First-principles data

With DFT (r2SCAN), we obtain for ZnBeS2 (space group Pna21) a mean on site force constant (Zn) of 119 N/m, a mean on site force constant (Be) of 134 N/m and a mean on site force constant (S) of 175 N/m.

With DFT (r2SCAN), we obtain for Cs3AuGe4 (space group Pmmn) a mean on site force constant (Cs) of 23 N/m, a mean on site force constant (Au) of 78 N/m and a mean on site force constant (Ge) of 106 N/m.